At the r2SCAN+rVV10 (on a learned potential's structures, which DFT didn't relax again where its forces were small, with any size correction from that potential's own relaxations) level, B1 AgCl (ion: Ag, by: vacancy, directions: 1) shows a migration barrier for Ag by vacancies of 0.28 eV.